First-principles data

formula	method	remark	thermodynamic threshold energy at 0 K [eV]
Cl⁻ production by DEA to gas-phase RhHCl2 with RhHCl as the neutral fragment	PBE0-D3(BJ)//ωB97X-D3(BJ)	not checked against measurements; a ground state's spin is unsure	-0.48
gas-phase dissociative electron attachment e⁻ + OsCp → Os + Cp⁻	r2SCAN-D4//ωB97X-D3(BJ)	not checked against measurements; a structure keeps a stray imaginary mode	1.81